formation of HCO* and OH* from HCOOH* on molybdenum (321) precovered with CH2CHCH2 at an areal density of 2.7 × 10¹⁴ cm⁻², slab area 1.11 × 10⁻¹⁴ cm² per cell by rev-vdW-DF2 → C-O distance in the transition state (breaking bond) 1.70 Å, magnitude of the transition state's imaginary frequency (rigid slab) 302 cm-1, net Bader charge on the adsorbate in the transition state -1.19 e, zero-point correction to the forward barrier -0.03 eV
the reaction COH* → OH* + C* on Rh(100) by rev-vdW-DF2 → C-O distance in the transition state (breaking bond) 1.97 Å, magnitude of the transition state's imaginary frequency (rigid slab) 328 cm-1, net Bader charge on the adsorbate in the transition state -0.69 e, zero-point correction to the forward barrier -0.04 eV